When the [Co(C2O4)2(H2O)2]²⁻ anion in water (octahedral, quartet, ligand bound by 4 carboxyl O; ligand, in any protonation state: oxalate) is calculated with B3LYP-D4/C-PCM with no outer waters, the shortest bond length from Co to the ligand's carboxyl O is 2.076 Å, the longest bond length from Co to the ligand's carboxyl O is 2.101 Å, the shortest bond length from Co to water is 2.166 Å and the longest bond length from Co to water is 2.175 Å.